Calculated properties

Q: What does PBE+D3(BJ) give for a sheet of BiSbS3 (Cm) (2 layers)?
A: The average distance from each atom to its closest neighbor is 2.570 Å, the geometric thickness (center to center of the outermost atoms) is 15.49 Å and the average interlayer spacing is 8.890 Å.